{"formula": "RhSbO4(110) surface", "sg": "No. 109", "case": "11.6-Å-thick slab", "xc": "HSE06", "remark": "doubtful: it includes the strain energy of another functional's geometry", "surface energy [J/m2]": 1.53}
{"formula": "YZn2Ga(10-10) surface", "sg": "No. 194", "case": "3.7-Å-thick slab", "xc": "r2SCAN", "surface energy [J/m2]": 1.50}
{"formula": "Mg4Co", "sg": "C2/c", "case": "(001) surface, 11.7 Å film", "xc": "MACE-MPA-0 (machine-learned potential)", "surface energy [J/m2]": 0.71}
{"formula": "VPd(110) surface", "sg": "No. 62", "case": "5.9-Å-thick slab", "xc": "PBEsol", "surface energy [J/m2]": 2.26}
{"formula": "WCr3(110) surface", "sg": "No. 225", "case": "8.2-Å-thick slab", "xc": "PET-OMat-S (machine-learned potential)", "surface energy [J/m2]": 3.17}
{"formula": "HfNb2Ge(001) surface", "sg": "No. 63", "case": "8.1-Å-thick slab", "xc": "PBEsol", "surface energy [J/m2]": 2.38}
{"formula": "Rb2CrCl4(001) surface", "sg": "No. 139", "case": "7.9-Å-thick slab", "xc": "vdW-DF-cx", "surface energy [J/m2]": 0.18}
{"formula": "EuOF", "sg": "R-3m", "case": "(0001) surface, 6.4 Å film", "xc": "PBEsol+SOC", "surface energy [J/m2]": 0.99}
{"formula": "tetragonal AgInSe2(110) surface", "case": "6.4-Å-thick slab", "xc": "WC", "remark": "doubtful: it includes the strain energy of another functional's geometry", "surface energy [J/m2]": 0.32}
{"formula": "VPt4(110) surface", "sg": "No. 87", "case": "13.0-Å-thick slab", "xc": "HSE06", "remark": "doubtful: it includes the strain energy of another functional's geometry", "surface energy [J/m2]": 2.32}
{"formula": "MAX-phase Ti2GaC(10-10) surface", "case": "10.5-Å-thick slab", "xc": "HSE06", "remark": "doubtful: it includes the strain energy of another functional's geometry", "surface energy [J/m2]": 2.88}
{"formula": "β-CsBiS2(001) surface", "sg": "No. 14", "case": "7.2-Å-thick slab", "xc": "PBEsol", "surface energy [J/m2]": 0.24}
{"formula": "Ag3PTe4(110) surface", "sg": "No. 31", "case": "11.3-Å-thick slab", "xc": "BLYP", "remark": "doubtful: it includes the strain energy of another functional's geometry", "surface energy [J/m2]": 0.01}
{"formula": "NiSi(001) surface", "sg": "No. 59", "case": "9.4-Å-thick slab", "xc": "PET-OMat-S (machine-learned potential)", "surface energy [J/m2]": 1.91}
{"formula": "TaPd3", "sg": "Pmmn", "case": "(100) surface, 6.8 Å film", "xc": "r2SCAN", "surface energy [J/m2]": 1.92}
{"formula": "TaVRuAl", "sg": "F-43m", "case": "(110) surface, 4.4 Å film", "xc": "PBEsol", "surface energy [J/m2]": 2.51}
{"formula": "Ti3Pd3Ge2Si(10-10) surface", "sg": "No. 189", "case": "5.7-Å-thick slab", "xc": "PBEsol", "surface energy [J/m2]": 2.20}
{"formula": "Sr2IrN2", "sg": "I4/mmm", "case": "(001) surface, 12.4 Å film", "xc": "HSEsol", "remark": "doubtful: it includes the strain energy of another functional's geometry", "surface energy [J/m2]": 0.79}
{"formula": "Ba2SrSeO6(110) surface", "sg": "No. 225", "case": "5.9-Å-thick slab", "xc": "r2SCAN", "surface energy [J/m2]": 1.11}
{"formula": "ZrWCoSi2(100) surface", "sg": "No. 119", "case": "7.5-Å-thick slab", "xc": "HISS", "remark": "doubtful: it includes the strain energy of another functional's geometry", "surface energy [J/m2]": 2.56}
{"formula": "Mg4IrRhGe2(11-20) surface", "sg": "No. 187", "case": "6.4-Å-thick slab", "xc": "HSE06", "remark": "doubtful: it includes the strain energy of another functional's geometry", "surface energy [J/m2]": 1.29}
{"formula": "Ti2TaRu6Al3(10-10) surface", "sg": "No. 164", "case": "11.1-Å-thick slab", "xc": "HSE06", "remark": "doubtful: it includes the strain energy of another functional's geometry", "surface energy [J/m2]": 2.90}
{"formula": "Mg3S2Se(010) surface", "sg": "No. 71", "case": "7.9-Å-thick slab", "xc": "PBEsol", "surface energy [J/m2]": 0.47}
{"formula": "NbFeP", "sg": "Pnma", "case": "(010) surface, 7.1 Å film", "xc": "LDA", "remark": "doubtful: it includes the strain energy of another functional's geometry", "surface energy [J/m2]": 3.44}
{"formula": "SrRuSi3(100) surface", "sg": "No. 107", "case": "8.4-Å-thick slab", "xc": "r²SCAN+SOC", "remark": "doubtful: it includes the strain energy of another functional's geometry", "surface energy [J/m2]": 1.05}
{"formula": "TaNiGa(10-10) surface", "sg": "No. 189", "case": "21.7-Å-thick slab", "xc": "HSE06", "remark": "doubtful: it includes the strain energy of another functional's geometry", "surface energy [J/m2]": 2.83}
{"formula": "Y5CS5(100) surface", "sg": "No. 12", "case": "5.7-Å-thick slab", "xc": "PBEsol", "surface energy [J/m2]": 1.47}
{"formula": "TiW3N4(100) surface", "sg": "No. 44", "case": "4.3-Å-thick slab", "xc": "r²SCAN+D3(BJ)", "surface energy [J/m2]": 3.26}
{"formula": "PrCu9Cd2(100) surface", "sg": "No. 127", "case": "8.3-Å-thick slab", "xc": "PBEsol", "surface energy [J/m2]": 1.54}
{"formula": "SrTe2(100) surface", "sg": "No. 140", "case": "3.5-Å-thick slab", "xc": "PBEsol", "surface energy [J/m2]": 0.53}
{"formula": "LaRuIrB2(100) surface", "sg": "No. 119", "case": "5.9-Å-thick slab", "xc": "PBEsol", "surface energy [J/m2]": 2.39}
{"formula": "LaRu(11-20) surface", "sg": "No. 194", "case": "4.9-Å-thick slab", "xc": "SOGGA", "remark": "doubtful: it includes the strain energy of another functional's geometry", "surface energy [J/m2]": 1.10}